Simulation summary

crystal	case	functional	remark	monolayer height, measured from the uncoated surface's highest atom to the molecules' highest atom with H omitted [Å]
bare Ru(0001)	ordered monolayer of the alkyne C6H10 (R-C≡CH → RCC* + ½ H2, R = butyl), 5.29 molecules per nm², 1 per cell	rev-vdW-DF2	this kind of calculation missed its lab check	6.8
4H-SiC(0001), with one OH on each top Si atom	ordered monolayer of the silanetriol C8H20O3Si (O-H* + R-Si(OH)3 → O-Si(OH)2R* + H2O, R = octyl), 4.88 molecules per nm², 2 per cell	rev-vdW-DF2	this kind of calculation missed its lab check; on the hexagonally stacked one of this polytype's two terraces; the silanes aren't cross-linked	11.0
bare monoclinic HfO2(-111)	ordered monolayer of the carboxylic acid C12H22O2 (R-COOH → RCOO* + H*, R = undec-10-enyl, H* on a surface anion), 2.29 molecules per nm², 1 per cell	rev-vdW-DF2	this kind of calculation missed its lab check	6.8
bare rutile SnO2(110)	ordered monolayer of the thiol C18H38S (R-SH → RS* + H*, R = octadecyl, H* on a surface anion), 4.66 molecules per nm², 2 per cell	rev-vdW-DF2	this kind of calculation missed its lab check; sensitive to the slab's thickness; the slab's gap closes, so charge may pass between its sides	19.4
pristine W(110)	ordered monolayer of the carboxylic acid C3H6O2 (R-COOH → RCOO* + ½ H2, R = ethyl), 4.72 molecules per nm², 1 per cell	rev-vdW-DF2	this kind of calculation missed its lab check	4.3
pristine α-Al2O3(0001)	ordered monolayer of the phosphonic acid C11H25O4P (R-PO(OH)2 → RPO3H* + H*, R = 11-hydroxyundecyl, H* on a surface anion), 2.56 molecules per nm², 1 per cell	rev-vdW-DF2	this kind of calculation missed its lab check; protons moved, so the layer isn't quite the equation's product; includes a rearrangement of the surface	10.5
α-quartz SiO2(0001) with 9.7 geminal silanols per nm²	ordered monolayer of the silanetriol C10H7F17O3Si (O-H* + R-Si(OH)3 → O-Si(OH)2R* + H2O, R = 1H,1H,2H,2H-perfluorodecyl), 3.25 molecules per nm², 2 per cell	rev-vdW-DF2	this kind of calculation missed its lab check; the silanes aren't cross-linked	13.0
uncoated TiN(100) substrate	ordered monolayer of the thiol C11H24OS (R-SH → RS* + ½ H2, R = 11-hydroxyundecyl), 3.2 molecules per nm², 2 per cell	rev-vdW-DF2	this kind of calculation missed its lab check	10.5
TiO2 (anatase, (101) surface, no adsorbates)	ordered monolayer of the thiol C11H24S (R-SH → RS* + H*, R = undecyl, H* on a surface anion), 5.17 molecules per nm², 2 per cell	rev-vdW-DF2	this kind of calculation missed its lab check; protons moved, so the layer isn't quite the equation's product	13.5
uncoated Cu2O(111) substrate	ordered monolayer of the thiol C11H24S (R-SH → RS* + H*, R = undecyl, H* on a surface anion), 4.84 molecules per nm², 3 per cell	rev-vdW-DF2	this kind of calculation missed its lab check; a non-stoichiometric surface may be more stable; the molecules pull a cation off the surface, and may etch it	13.4
pristine Au(111)	ordered monolayer of the phosphonic acid C10H6F17O3P (R-PO(OH)2 → RPO3H* + ½ H2, R = 1H,1H,2H,2H-perfluorodecyl), 3.43 molecules per nm², 1 per cell	rev-vdW-DF2	this kind of calculation missed its lab check; without the herringbone reconstruction	15.0
(-111) face of bare monoclinic ZrO2	ordered monolayer of the phosphonic acid C18H39O3P (R-PO(OH)2 → RPO3H* + H*, R = octadecyl, H* on a surface anion), 4.51 molecules per nm², 2 per cell	rev-vdW-DF2	this kind of calculation missed its lab check; a proton has passed between the heads, so the equation gives their average form	20.4
(001) face of bare monoclinic WO3	ordered monolayer of the thiol C6H6S (R-SH → RS* + H*, R = phenyl, H* on a surface anion), 1.84 molecules per nm², 1 per cell	rev-vdW-DF2	this kind of calculation missed its lab check; protons moved, so the layer isn't quite the equation's product	2.9
pristine Ta(110)	ordered monolayer of the thiol C6H6S (R-SH → RS* + ½ H2, R = phenyl), 3.72 molecules per nm², 2 per cell	rev-vdW-DF2	this kind of calculation missed its lab check; a packing with broken molecules is lower, so the layer may not last	5.1
bare Cu(111)	ordered monolayer of the phosphonic acid C8H19O3P (R-PO(OH)2 → RPO3H* + ½ H2, R = octyl), 3.64 molecules per nm², 1 per cell	rev-vdW-DF2	this kind of calculation missed its lab check	9.5
uncoated GaN(10-10) substrate	ordered monolayer of the thiol C18H38S (R-SH → RS* + H*, R = octadecyl, H* on a surface anion), 2.43 molecules per nm², 2 per cell	rev-vdW-DF2	this kind of calculation missed its lab check	11.9
pristine Ir(111)	ordered monolayer of the thiol C12H26S (R-SH → RS* + ½ H2, R = dodecyl), 5.24 molecules per nm², 1 per cell	rev-vdW-DF2	this kind of calculation missed its lab check	17.3
Ge(100)-(2×1), with one H on each dimer atom	ordered monolayer of the alkyne C10H18 (Ge-H* + R-C≡CH → Ge-CH=CHR*, R = octyl), 3.13 molecules per nm², 1 per cell	rev-vdW-DF2	this kind of calculation missed its lab check	7.7
β-Si3N4(0001) terminated with 6.0 OH nm⁻² and 6.0 NH nm⁻²	ordered monolayer of the aminosilane C16H21NSi (O-H* + R-SiMe2(NMe2) → O-SiMe2R* + HNMe2, R = biphenyl-4-yl), 2 molecules per nm², 1 per cell	rev-vdW-DF2	this kind of calculation missed its lab check	6.6
pristine Mo(110)	ordered monolayer of the sulfonic acid C4H10O3S (R-SO3H → RSO3* + ½ H2, R = butyl), 4.09 molecules per nm², 2 per cell	rev-vdW-DF2	this kind of calculation missed its lab check	7.1
H-terminated Si(111) (one H per surface Si atom)	ordered monolayer of the alkene C14H25F3 (Si-H* + R-CH=CH2 → Si-CH2CH2R*, R = 12,12,12-trifluorododecyl), 3.13 molecules per nm², 2 per cell	rev-vdW-DF2	this kind of calculation missed its lab check	12.7